Simulation summary

1. Pt2La [Cmmm]: r²SCAN shear modulus 14 GPa, Young's modulus 42 GPa
2. AlCu3S4 [I-42m]: r²SCAN bulk modulus 89 GPa
3. C4H2O3Cl2 [P-1]: diffusion Monte Carlo on cohesion (with LDA's fixed nodes) cohesive energy by diffusion Monte Carlo 4.75 eV per atom
4. In2NbTi3C2 [P3m1]: r²SCAN bulk modulus 148 GPa
5. AlMgCaNaSi4O12 [C2]: r²SCAN volume 10 Å³/atom
6. half-Heusler AlLiGe: r²SCAN density 3.33 g/cm³, energy above competing phases -158 meV/atom
7. Co4Ga3Sn [R-3m]: r²SCAN (remark: the magnetic order is undecided) magnetic moment 0.0 μB/atom
8. Mg2ZnO3 [P-3m1]: r2SCANh calculated band gap 4.9 eV
9. Y4GeS3 [R-3m]: GGA-PBEsol magnetic moment 0.0 μB/atom
10. (310)-oriented MoW4O12 surface [I4/mmm]: r²SCAN work function 4.8 eV
11. Cu5Li2Si4O14 [P-1]: r2SCAN+U+rVV10 bulk modulus 91 GPa
12. CrCeN2 [P21/c]: r²SCAN largest atomic moment 2.19 μB, magnetisation 0.00 T, lead of parallel spins over the best other order -245 meV per magnetic atom
13. BeSiAsP [I212121]: r²SCAN volume 18 Å³/atom
14. Co2LaGeN [Cmcm]: r2SCAN+DMFT at 600 K with a fixed double counting, paramagnetic paramagnet's gap by DMFT 0.0 eV, largest instantaneous local moment along one axis by DMFT 1.50 μB, paramagnet's largest lasting local moment along one axis by DMFT 0.34 μB
15. Al3FeSc2Ca2 [P4/mmm]: r²SCAN volume 22 Å³/atom
16. NiMg3 [P42/mnm]: r²SCAN shear modulus 23 GPa, Young's modulus 61 GPa
17. (100)-oriented CaP2 surface [Pna21]: r²SCAN ionization potential 3.7 eV
18. cryolite-type CrNa3F6: the RPA on a reaction (on r2SCAN's orbitals) mean voltage with Li down to 1.5 V by the RPA 2.17 V
19. Rb6O2Te [P4/mmm]: r²SCAN magnetic moment 0.0 μB/atom
20. Cu2MgSiS4 [Pmn21]: r²SCAN formation energy -0.8 eV/atom
21. AlFe2Ge [Fm-3m]: r²SCAN volume 12 Å³/atom
22. double perovskite YBa2SbO6 [Fm-3m]: r²SCAN bulk modulus 144 GPa
23. Cr5B2P [I4/mcm]: r²SCAN shear strain at the peak stress 20 %, ideal shear strength of the (001) planes along a 21.4 GPa
24. Ti2Cr2LaCa3O12 [Pm]: r²SCAN magnetic moment 0.0 μB/atom
25. PrCrO4 [I41/amd]: r2SCAN+U (remark: 4f moments left out) magnetic moment 0.0 μB/atom
26. CuNi3O6 [Cmmm], double counting: following, bands: pbesol, kelvin: 600: PBEsol+DMFT at 600 K with no U on the anions magnetic ions' share of the states at the poorer edge of the gap by DMFT, taken as 0 if there is no gap or a wide band sets it 0.00 %
27. theta-Al2O3 [C2/m]: r2SCAN+rVV10 bulk modulus 207 GPa [measured: Al2O3 (trigonal, R-3c): bulk modulus = 253 GPa]
28. Bi2Ca5Se2S6 [P-3m1]: r2SCAN+rVV10 density 4.35 g/cm³, energy above competing phases 10 meV/atom, cohesive energy 4.46 eV/atom
29. (011)-oriented Al2CaSe2S2 surface [Cccm]: r²SCAN ionization potential 6.8 eV
30. Tl2YBa [Fm-3m], without spin polarization: r²SCAN density 8.04 g/cm³, states at Fermi level 0.763 per eV per atom
31. (101)-oriented BeNa3H5 surface [I4/mcm]: r²SCAN surface energy 0.4 J/m2
32. BaW2O6(SeO3) [P21]: r²SCAN density 6.55 g/cm³, energy above competing phases 35 meV/atom, cohesive energy 5.71 eV/atom